DFT results

## InGaZnO4 in a low-density amorphous state at 5.53 g/cm³, O atom (neighbours Ga at 1.90 Å (which has 4 O), Ga at 1.94 Å (5 O), Zn at 1.99 Å (4 O), In at 2.24 Å (6 O)), pristine, quenched model 1, 1 eV broadening, energies calibrated against the measured ZnO peak
r²SCAN with half a core hole results
remark: not checked against measurements; a learned potential made the glass
oxygen K-edge photoabsorption cross section at peak 1 of 2: 0.68 Mb
absolute height of the 2nd of 2 peaks in the oxygen K-edge absorption spectrum: 1.24 Mb